First-principles data

SnGe₂SiO₈ in Pm, No. 6
functional: rigid-ion Morse (force field)
remark: doubtful: the cell and its end members may not have kept one structure
mixing enthalpy with respect to P2/m Ge₃SiO₈ and P2/m Sn₃SiO₈: 22.98 meV per atom

Zr2SSe3 in Cm, sheet, 2 layers
functional: PBE0@PBE
ionization potential (IP): 6.54 eV

Si₅C₃ in Pm, No. 6
functional: DFT (PBEsol)
mean density of states in a window of roughly ±0.4 eV centred on E_F: 0.145 states/eV per atom

TlBS₃ in P2₁/c, No. 14
functional: HSE06@PBE
calculated minimum direct energy gap: 2.765 eV

HfSeTe in P3m1, No. 156, 2D sheet, 3L
functional: optB86b-vdW
mean density of states in a window of roughly ±0.2 eV centred on E_F: 0.195 states/eV per atom

Pb₆TeS₂Se₃ in Cm, No. 8
functional: DFT (r2SCAN)
volume per atom: 30.6 Å³ per atom

ZrTiCoSi2 in I-4m2, (100) surface, 7.6 Å film
functional: DFT (PBE)
mean density of states in a window of roughly ±0.2 eV centred on E_F: 0.736 states/eV per atom
electron spin polarization in an energy window around E_F: -13.72 %
highest spin magnetic moment among all atomic sites: 0.496 Bohr magnetons

ScInGa₂Se₆ in P-3m1, No. 164
functional: DFT (LDA)
mean density of states in a window of roughly ±0.4 eV centred on E_F: 0.343 states/eV per atom

(010) Sn₂SiGe₃ surface in Cm, No. 8, 4.2-Å-thick slab passivated with hydrogen
functional: DFT (PBEsol)
ionization potential (IP): 4.91 eV

CdMgSTe in P3m1, No. 156
functional: PBE+D3
calculated electronic band gap: 0.78 eV

perovskite BaSnO₃, Ti substituting for Sn, 1 out of 8
functional: DFT (PBEsol)
lattice constant a: 4.116 Å
average of the 6 shortest interatomic distances from the doping site: 1.998 Å
relative variation of the volume per atom: -1.329 %

LiO₄Br, Cl substituting for Br in a sheet, 1 out of 4
functional: DFT (PBEsol)
remark: doubtful
ΔE_sub: -1.54 eV

AuGaAl in I-4m2, No. 119, neutral Au-on-Ga antisite, 24-atom supercell at +4.5% equibiaxial strain parallel to (001), pure elements as reservoirs
functional: DFT (PBEsol)
defect formation energy: 0.37 eV

(010) PtPd₃Ni₂Si₃ surface in Amm2, No. 38, thickness t = 5.3 Å
functional: DFT (PBEsol)
calculated electronic band gap: 0.00 eV

MgZnO2 in R-3m, (10-10) surface, 5.3 Å film
functional: DFT (PBEsol)
remark: doubtful: it includes the strain energy of another functional's geometry
γ_surf: 1.71 J m-2

InP in P4/nmm, No. 129, 2D sheet, 4L
functional: PBE+D3(BJ)
remark: doubtful
D(E_F): 0.236 states/eV per atom